Computed values

Ge(100)(2×1)-Cl (one Cl atop each dimer atom) with 3.1 F per nm² substituted for Cl, 1.28 nm² cell; RPBE//r2SCAN+rVV10 (remark: r2SCAN+rVV10 missed its lab check on level shifts); shift of the vacuum level from the unmodified surface (against the potential deep in the slab): 0.30 eV
initially bare tetragonal SrTiO3(001), TiO2-ended, after replacing 2.5 O per nm² by 2 Cl each, 1.21 nm² cell; RPBE//r2SCAN+rVV10; shift of the vacuum level from the unmodified surface (against the potential deep in the slab): 1.70 eV